Simulation summary

With ωB97M-V//ωB97X-D3(BJ), we obtain for gaseous Nb(NtBu)Br (name: bromo(tert-butylimido)niobium) a spin degeneracy of the electronic ground state of 3. Calculations on an O atom (bonded to 4 In at 2.11 to 2.56 Å) in a-InGaZnO4 (low density, 5.53 g/cc) (defect-free, melt-quenched sample 5) with HSE06 on r²SCAN geometries (remark: such values missed their lab check; a learned potential made the glass) yield a ¹⁷O C_Q of 2.35 MHz. Calculations on a Ga atom (bonded to 5 O; 3.62 Å from the defect) at interstitial H (charge +1; as a hydroxyl; nearest metals Ga at 2.5 Å, Ga at 2.5 Å, Ga at 2.7 Å, Ga at 3.3 Å and Ga at 3.5 Å) in amorphous ternary oxide containing indium and gallium in a mole ratio of 1 to 2 with HSE06 on r²SCAN geometries (remark: such values missed their lab check; a learned potential made the glass) yield a C_Q (e²qQ/h) of ⁷¹Ga of -16.7 MHz. Calculations on the gas-phase dissociation BH3(NHMe2) → BH3 + HNMe2 with PBE0-D3(BJ)//ωB97X-D3(BJ) (remark: not checked against measurements) yield a bond dissociation energy (BDE) at 0 K of 1.59 eV. With rev-vdW-DF2//r²SCAN+rVV10, we obtain for adsorption structure of HF on bare, non-hydroxylated m-WO3(001) (adsorbed as the whole molecule, 0.92 per square nanometre) (remark: not checked against measurements) a binding energy to the surface (negative if bound) of -0.69 eV. Calculations on the elementary step Al(C2H5)2Cl* + * → Al(C2H5)Cl* + C2H5* on Al-terminated RuAl(100) with r²SCAN+rVV10//rev-vdW-DF2 (remark: the same calculation in rev-vdW-DF2 missed its lab check; the saddle has no imaginary mode on a rigid slab) yield a forward activation barrier from the adsorbed reactant of 1.01 eV and an E_a,app (from the gas-phase reactant) of -1.11 eV. Calculations on the reaction NH3* + Br* → NH2* + HBr* on Si-terminated tetragonal MoSi2(112) with rev-vdW-DF2 (remark: this method missed its lab check; a lower minimum lies just before the saddle) yield an energy barrier measured from the isolated adsorbed reactants of 1.25 eV. Calculations on B-doped wurtzite AlN with B on 8.33% of cation sites (σ = 0, single SQS configuration, Al44B4N48) with HSE06 (remark: this method missed its lab check) yield a calculated energy band gap (counting any defect levels) of 5.7 eV. Calculations on O2 adsorbed on a bare RuO2(110) slab (adsorbed as the whole molecule, 0.85 per square nanometre) with RPBE (remark: the same calculation in r2SCAN+rVV10 missed its lab check; the slab's magnetism is unchecked) yield a binding energy to the surface (negative if bound) of -0.57 eV. Calculations on gaseous AsH2Me (name: methylarsine) with B2GP-PLYP-D3(BJ)//ωB97X-D3(BJ) yield a vertical ionization energy of 9.59 eV and an adiabatic IP of 8.91 eV. Calculations on the gas-phase dissociation YCp3⁻ → YCp2 + Cp⁻ with ωB97M-V//ωB97X-D3(BJ) (remark: not checked against measurements; more diffuse functions might bind the anion more) yield a D(0 K) of 2.64 eV. With r²SCAN+rVV10 + spin-orbit coupling, we obtain for H atom adsorbed on the surface of a freestanding 1T-ZrSe2 monolayer (remark: depends on the cell's size; the same atoms are lower as another defect; such values missed their lab check) a (0/-1) thermodynamic transition level above the valence band edge of 0.82 eV, a (0/-1) thermodynamic transition level below the conduction band edge of -0.13 eV and a position of the 0/-1 defect transition level relative to E_vac of -5.02 eV.